Formula & Space group & Case & Theory & Atomic volume [Å³ per atom] \\
\hline
RhAl & R-3m & - & DFT (PBEsol) & 13.8 \\
Ba1 H6 Hf1 & No. 166 & under an applied pressure of 6 GPa & DFT (r2SCAN) & 8.6 \\